Calculated properties

At the optB88-vdW on rev-vdW-DF2 geometries level, an ordered monolayer of the carboxylic acid C19H38O2 (R-COOH → RCOO* + H*, R = octadecyl, H* on a surface anion) on bare tetragonal SrTiO3(001), SrO-ended (3.3 molecules per nm², 1 per cell) (remark: not checked against measurements) shows an average reaction energy per adsorbate (uncoated surface and gas as reference, negative = favourable) of -4.48 eV.

At the transition-state theory on r²SCAN+rVV10 level, the reaction AlMe2* → AlMe* + Me* (further dissociation; following AlMe3 → AlMe2* + Me*; the grafted Al is bonded to one N of the surface) on bare TiN(100) facet (surface cell area 1.16 nm²) (remark: not checked against measurements; its electronic state is in doubt; the saddle may be that of another motion) shows a log10 of the rate coefficient for crossing the barrier, in s⁻¹, at 100 °C of -4.9, a log10 of the rate coefficient for crossing the barrier, in s⁻¹, at 200 °C of -1.2, a log10 of the rate coefficient for crossing the barrier, in s⁻¹, at 300 °C of 1.3 and a log10 of the rate coefficient for crossing the barrier, in s⁻¹, at 400 °C of 3.0.

At the B2GP-PLYP-D3(BJ)//ωB97X-D3(BJ) level, the gas-phase dissociative ionization e⁻ + SiF(NMe2)3 → SiF(NMe2)2 + NMe2⁺ (rearranged) + 2 e⁻ (remark: not checked against measurements) shows a 0 K thermochemical limit for the reaction of 10.05 eV.

According to DFT (r2SCAN), Al in solid solution in NbSi2 (P6222) (element-rich limits at μ_i = μ_i(pure element) or where a vacancy formation energy reaches zero, other compounds neglected) (remark: this method missed its lab check) has a Nb-rich equilibrium activation enthalpy of diffusion via V_Si, with its most stable site as the zero of energy of 2.49 eV and an equilibrium E_a for Si-vacancy-assisted diffusion from the ground-state site, Si-rich of 3.29 eV.

At the DFT (r2SCAN) level, an O atom (bonded to 2 In and 2 Zn; 2.58 Å from the defect) at an O vacancy holding one H (charge -1; as H on metal; the missing O was bonded to 3 In and 1 Zn; nearest metals In at 2.0 Å, In at 2.1 Å, Zn at 2.4 Å, Zn at 3.2 Å and Zn at 3.2 Å) in amorphous indium gallium zinc oxide with an atomic ratio of In:Ga:Zn = 2:1:3 (remark: not checked against measurements; a learned potential made the glass; it may ionize in a larger cell; metals trap two of the electrons, and in HSE06 such forms are almost never as stable as charge +1; includes a lasting rearrangement of the glass; without the cell's charged background, about 0.2 eV higher per unit of positive charge; with the core hole its sign may differ) shows an O 1s binding energy shift without final-state effects, relative to the O average in the defect-free film of 0.36 eV and an initial-state O 1s core-level binding energy shift relative to the same atom in the defect-free structure of -0.21 eV.

According to DFT (r2SCAN), Sc in solid solution in NbAl3 (I4/mmm) (element-rich limits at μ_i = μ_i(pure element) or where a vacancy formation energy reaches zero, other compounds neglected) (remark: this method missed its lab check) has a Nb-rich equilibrium activation enthalpy of diffusion via V_Al, with its most stable site as the zero of energy of 3.12 eV and an equilibrium E_a for Al-vacancy-assisted diffusion from the ground-state site, Al-rich of 5.60 eV.

According to RPBE//r²SCAN+rVV10, the etch step (*Si)2SiBr2 + Br(g) → (*Si)SiBr3 + *Si• (Br• breaking the Si-Si back bond; once the site has reacted with 1 Br2) on Si(100)-(2×1), with one Br on each dimer atom (1.18 nm² cell) (remark: not checked against measurements; includes the strain of a crowded layer; one ligand starts as a bridge to another atom; without the halogen atom's spin-orbit coupling) has an E_ads before reaction (negative = bound) of -0.17 eV.

According to r²SCAN with HSE06 band edges, O(i) in ordered Ga0.25Al0.75P (P-43m) (chemically ordered alloy) (remark: a lower state may be missing) has a highest stable defect charge state of 0.00 e and a lowest value of q among the stable charge states of -2 e.

According to LC-ωPBE-D3(BJ)/SMD//B3LYP-D4, the Br2-induced oxidation in water of the In–Sb linkage in an In(OH)2(H2O)–SbH2 cluster representing InSb (3 additional explicit water molecules, 1 M etchant, single-step oxidation, alternative to the lowest pathway found) (remark: this method missed its lab check; the metal has fewer neighbors than in many solids, so may react far more easily than its film; the metal may hold too few waters; ωB97M-V's barriers on metals are below measured ones) has a largest free energy barrier at 25 °C measured from the reactants or any preceding minimum of 30.9 kJ/mol.

According to r²SCAN + Landauer transport, the Σ85 (11 7 0)[001] symmetric tilt grain boundary in bcc W (remark: this method missed its lab check; may not be converged) has an ASR (area-specific resistance) of 1.25 fΩ m², an average electron reflection coefficient of 51.0 % and a Landauer conductance per unit area of 0.4086 ×10¹⁵ S/m².

According to ωB97M-V/SMD//B3LYP-D4, breaking of the silicon-oxygen (Si-O) bond of Si(CF3)(OH)2-OSiH3, a cluster model of a low-k film or a silane monolayer, by HF plus H3O⁺ in water (3 additional explicit water molecules, 1 M preassociated etchant, associative pathway) (remark: this method missed its lab check) has a gas-phase electronic component of the free-energy barrier at 25 °C of 5.2 kJ/mol, a continuum solvation term of the activation Gibbs energy ΔG‡ at 25 °C of -39.3 kJ/mol, a vibrational zero-point term in the activation Gibbs energy at T = 25 °C of 13.5 kJ/mol, a finite-temperature enthalpy correction to the Gibbs free energy barrier (without ZPVE) at 25 °C of -2.0 kJ/mol and an entropic contribution (−TΔS‡) to the Gibbs free energy of activation at 25 °C of 60.3 kJ/mol.

According to r²SCAN+rVV10, scandium-doped ZrO2 in the polar Pca2_1 phase, Sc on 12.5% of cation sites with compensating V_O on 3.12% of O sites (epitaxially strained to the (001) plane of the polar phase at 0% biaxial strain, in its own lowest-energy orientation, single Zr28Sc4O62 SQS) has a mean net Bader charge of Sc of 2.12 e, a mean net Bader charge of Zr of 2.68 e and a mean net Bader charge of O of -1.35 e.

According to TASK, lanthanum substituting for hafnium near the interface of amorphous HfO2 on amorphous InGaZn4O7 (z = 0.8 Å into a-HfO2 (z = 0 at interface 1), bonding neighbors: 5 O) (remark: one site in one model; a metastable level in HSE06; involves a charge at which the stack's own anions bond to each other; the same calculation in HSE06 missed its lab check) has an ε(+1/0) − E_VBM, a-InGaZn4O7 of 1.14 eV.

At the transition-state theory with Eckart tunneling on PW6B95-D3(BJ)//ωB97X-D3(BJ) level, the gas-phase addition Mo((CH3)3CN)2Cl2 + Si2H6 → Mo(SiH3NC(CH3)3)((CH3)3CN)(SiH3)Cl2 (remark: not checked against measurements; may be far slower at low pressure) shows a log₁₀[k_∞(100 °C)/(cm³ molec⁻¹ s⁻¹)] of -29.1, a log₁₀[k_∞(200 °C)/(cm³ molec⁻¹ s⁻¹)] of -26.3, a log₁₀[k_∞(300 °C)/(cm³ molec⁻¹ s⁻¹)] of -24.4 and a log₁₀[k_∞(400 °C)/(cm³ molec⁻¹ s⁻¹)] of -23.0.

According to r²SCAN molecular dynamics, one impact of a neutral 25 eV Xe atom on free sheet of graphene (incident along the normal, aimed at a point 0.1 Å from the highest C atom, on a line that passes 0.10 Å from C at the top and 1.36 Å from C at the top, slab at 0 K) (remark: not checked against measurements; one trajectory, not a mean) has a number of substrate bonds left broken of 0.00.

According to ωB97M-V/SMD//B3LYP-D4, the first transition state in the aqueous cleavage of the Si-H bond of SiH(SiH3)2-H (a cluster model of silicon) by water (6 further explicit waters, in pure water, associative path; at this point: Si-O forms and 2 H transfers) has a Wiberg index of the scissile Si–H bond to the leaving group of 0.69, an IAO charge on the central Si atom of 0.38 e, an IAO charge on the leaving H of -0.28 e and a Wiberg index of the developing Si···O bond of 0.32.

At the DFT (r2SCAN) level, an In atom (bonded to 5 O at 2.11 to 2.34 Å) in amorphous In-Ga-O with In:Ga = 1:2 (quenched structure 6, no defects) (remark: such values missed their lab check, which had only other elements; a learned potential made the glass) shows a ¹¹⁵In NQCC (C_Q) of 224 MHz and a η (EFG) of 0.86.

At the HSE06 on r²SCAN geometries level, an O atom (bonded to 2 In, 1 Ga and 1 Zn; 2.82 Å from the defect) at an O vacancy (charge +2; the missing O was bonded to 2 In, 1 Ga and 1 Zn; nearest metals Ga at 1.6 Å, Zn at 2.1 Å, In at 2.6 Å, In at 2.8 Å and Zn at 3.4 Å) in amorphous indium gallium zinc oxide with an atomic ratio of In:Ga:Zn = 2:1:2 (remark: such values missed their lab check; a learned potential made the glass) shows a ¹⁷O quadrupolar coupling constant C_Q of -2.55 MHz.

According to DD-r²SCAN, the Ge(Al)–Hf(Al) center in wurtzite AlN (P63mc) (ground-state configuration in each charge state) (remark: not checked against measurements) has a lowest of the three principal elastic dipole components, charge -2, Fermi level pinned to the VBM (positive = lattice dilation) of 13.4 eV, an intermediate principal value of the force dipole tensor (elastic dipole, positive for dilation of the crystal) in the -2 charge state, E_F at the valence band top of 29.4 eV and a largest elastic dipole eigenvalue at charge -2, Fermi energy at the valence-band maximum (positive if the lattice expands) of 32.0 eV.

At the PBEsol on rescaled r²SCAN geometries level, a suspended 1.94 nm diameter [110]-oriented nanowire of CoSi2 (Fm-3m) (Co30Si59 per period, 89 atoms in total) (remark: this method missed its lab check on elements' work functions) shows a workfunction ϕ of 4.71 eV.

According to hybrid DFT (HSE06), the Y(Zr)–H(i) center in m-ZrO2 (charge -1, spin 1/2, about C1 symmetry, nucleus: Zr with 7 O at 2.08 to 2.26 Å, 3.24 Å from the atom with the most spin) (remark: hardly checked against measurements for such a metal; this charge is never the stable one; much of the isotropic part may be the PAW potential's error; the isotropic part is numerically unsure by about 3 MHz; the orbital term is left out, and may be large; the isotropic part lacks core polarization) has a ⁹¹Zr isotropic hyperfine coupling constant of 30.1 MHz.

According to DFT (PBEsol), anti-site disordering in RuAl (Pm-3m) (LRO parameter η = 0.75 (η = 1 perfectly ordered, η = 0 random), spins initialized parallel) has a typical nearest-neighbor distance d(Al–Al) of 2.70 Å, a typical nearest-neighbor distance from Al to Ru of 2.53 Å and a typical nearest-neighbor distance d(Ru–Ru) of 2.64 Å.

According to HSE06 (relaxed in HSE06) + transition-state theory with r²SCAN prefactors, interstitial H in amorphous In-Ga-Mg oxide (In:Ga:Mg = 1:1:1) (154-atom sample no. 5) (remark: a learned potential made the glass; the activation energy is too high, to judge by measurements on In-Ga-Zn oxides) has an E_a of defect diffusion in charge state +1, 100–400 °C of 1.96 eV and an Arrhenius pre-exponential of the diffusivity as log10(D_0 in cm²/s), q = +1, T = 100–400 °C of 0.3.

At the r²SCAN on HSE06 geometries level, Al on Hf's site next to W on Hf's site in monoclinic HfO2 (P21/c) (charge -2, spin 3/2, about C1 symmetry, nucleus: O with 2 Hf at 2.04 to 2.13 Å and 1 W at 2.16 Å, 2.16 Å from the atom with the most spin) shows a ¹⁷O quadrupole coupling constant of -2.28 MHz and a Voronoi spin population of the atom of 0.071 electrons.